Simulation summary

| formula | symmetry | system | functional | remark | result |
|---|---|---|---|---|---|
| Al$_3$Ga$_3$InSb$_7$ | P1 | neutral Sb vacancy (site 5 of 7), 28-atom host supercell | DFT-LDA | - | theoretical gap between the highest occupied and lowest unoccupied levels 0.000 eV |
| (110)-oriented CrN$_2$TiW$_2$ surface | P4mm | film thickness 8.4 Å | GAM | - | mean density of states in a window of roughly ±0.2 eV centred on E$_F$ 0.462 states/eV per atom |
| BiInO3 | Pnma | - | DFT-LDA | - | theoretical lowest direct band-gap energy E$_{dir}$ 2.468 eV |
| Au$_3$Ca$_8$Pd$_3$Zn$_2$ | Fmm2 | - | optB88-vdW | - | mean density of states in a window of roughly ±0.4 eV centred on E$_F$ 0.496 states/eV per atom |
| AgLa$_4$Mg$_3$ | P4/mmm | neutral antisite La on the Mg sublattice (14-fold site), 32-atom host supercell | r²SCAN+SOC | - | mean density of states in a window of roughly ±0.4 eV centred on E$_F$ 1.003 states/eV per atom |
| (110)-oriented CoFe$_2$Mn surface | Pmm2 | film thickness 10.2 Å | r2SCAN meta-GGA | - | mean nearest-neighbour distance 2.413 Å; slab thickness between the outermost nuclei 9.348 Å; closest atom–atom distance 2.359 Å |
| (010)-oriented HfSeTi$_2$ surface | Cmcm | film thickness 14.6 Å | r2SCAN meta-GGA | - | mean density of states in a window of roughly ±0.2 eV centred on E$_F$ 0.898 states/eV per atom |
| (100)-oriented AgBO$_2$ surface | C2/c | film thickness 8.7 Å | HSE06 hybrid DFT | - | mean nearest-neighbour distance 1.642 Å; slab thickness between the outermost nuclei 7.283 Å; closest atom–atom distance 1.462 Å |
| (010)-oriented AgCrSrTe$_3$ surface | P2$_1$/m | film thickness 8.4 Å | DFT-LDA | - | maximum site-projected spin moment 3.214 μ_B |
| (101)-oriented ordered Rb$_2$S$_{0.5}$Se$_{0.5}$ surface | P4/mmm | film thickness 18.0 Å | DFT (PBEsol) | - | theoretical lowest direct band-gap energy E$_{dir}$ 1.846 eV |
| (010)-oriented GeRuSc$_2$Si surface | C2/m | film thickness 4.0 Å | DFT (PBEsol) | - | vacuum work function 4.06 eV |
| (101)-oriented Fe$_2$Ge$_2$Th surface | I4/mmm | film thickness 11.3 Å | HSE03 | - | vacuum work function 4.59 eV |
| (110)-oriented AlCoIrTi surface | P4mm | film thickness 8.5 Å | DFT (PBEsol) | - | mean density of states in a window of roughly ±0.2 eV centred on E$_F$ 0.375 states/eV per atom |
| Mn5Si3-type Nb$_5$Si$_3$ | - | Co-on-Si substitution, substituted fraction x = 1/12 | HSE06 hybrid DFT | - | substitutional energy 2.45 eV |
| TaRhCu4 | F-43m | Ir substituting for Rh, 1 in 4 | HSE06 hybrid DFT | doubtful: it includes the strain energy of another functional's geometry | substitutional energy -0.07 eV |
| Ba2ZrTiO6 | Fm-3m | neutral Zr-on-Ba antisite, 30-atom cell, from the pure elements | HSE06 hybrid DFT | doubtful: the cell isn't fully relaxed | defect formation energy 2.62 eV |
| F$_6$Na$_2$Ti | P-31m | neutral Li at an interstitial site, 27-atom host supercell | DFT (PBEsol) | - | M$_{tot}$ per cell 1 μ_B; maximum site-projected spin moment 0.259 μ_B |
| (10-11)-oriented Al$_2$La$_4$Zn surface | R-3m | film thickness 4.5 Å | rev-vdW-DF2 | - | vacuum work function 2.68 eV |
| Ta2MnFe | P4/mmm | - | MACE-MPA-0 (machine-learned potential) | - | min. optical phonon freq. at Γ (imag. as negative) 97.44 cm⁻¹ |
| Al$_7$Rh$_2$Ru$_5$ | P2/m | Si-on-Al substitution (site 3 of 4), substituted fraction x = 1/14 | r2SCAN meta-GGA | - | a 6.661 Å; b 2.969 Å; length of lattice vector c 9.401 Å; mean dopant–neighbour distance over the 8 closest atoms 2.534 Å; relative change in mean atomic volume -0.629 % |
| C$_2$MoNb$_2$Ta | P3m1 | Sn-on-Ta substitution, substituted fraction x = 1/4 | DFT (PBEsol) | - | substitutional energy 2.88 eV |
| FeLaO$_3$ | Pnma | As-on-O substitution (5-fold site), substituted fraction x = 1/24 | DFT (PBEsol) | - | a 5.440 Å; b 7.849 Å; length of lattice vector c 5.475 Å; mean dopant–neighbour distance over the 2 closest atoms 2.202 Å; relative change in mean atomic volume 5.023 % |
| wurtzite-stannite Cu$_2$MgSe$_4$Si | - | Rh-on-Si substitution, substituted fraction x = 1/4 | DFT (PBEsol) | doubtful: the moment doesn't fit the electron count, so bands are partly filled on this k-mesh | M$_{tot}$ per cell 0.780 μ_B; maximum site-projected spin moment 0.280 μ_B |
| Ba4Al3InSn4H4 | P3m1 | - | TASK | - | theoretical band-gap energy 1.14 eV |
| Hf2TaTiO8 | C222 | - | DFT (PBEsol) | - | magnetization M 0.05 μ_B/atom |
| (100)-oriented Br$_5$PRb$_2$ surface | I4mm | film thickness 7.7 Å | HSE06 hybrid DFT | - | theoretical lowest direct band-gap energy E$_{dir}$ 3.819 eV |
| OPb$_2$Ti$_6$ | P-3m1 | In-on-Pb substitution, substituted fraction x = 1/6 | DFT (PBEsol) | - | substitutional energy -0.27 eV |
| CuLaO$_3$ | R-3c | P-on-Cu substitution, substituted fraction x = 1/8 | PBEsol+DMFT | - | largest paramagnetic-state d-shell local moment at long times 0.216 μ_B; largest unscreened (instantaneous) d-shell local moment 0.958 μ_B |
| (11-20)-oriented Ga$_2$Gd surface | P6/mmm | film thickness 4.2 Å | HSE06 hybrid DFT | - | magnetization M 2.51 μ_B/atom |
| (110)-oriented Al$_3$CuPd$_4$ surface | P4/mmm | film thickness 8.6 Å | r2SCAN meta-GGA | - | mean nearest-neighbour distance 2.534 Å; slab thickness between the outermost nuclei 6.492 Å; closest atom–atom distance 2.459 Å |
| (001)-oriented ordered Si$_{0.5}$Ge$_{0.5}$ surface | Fmmm | H-capped slab of thickness 14.6 Å | HSE06 hybrid DFT | - | centre-to-centre vertical distance between the film's highest and lowest atoms other than hydrogen 13.11 Å; d$_{min}$ (non-H atoms only) 2.358 Å |
| AlMoTiW | F-43m | - | PBEsol+DMFT | - | largest paramagnetic-state d-shell local moment at long times 0.211 μ_B; largest unscreened (instantaneous) d-shell local moment 1.649 μ_B; quasiparticle mass renormalization 1.119 |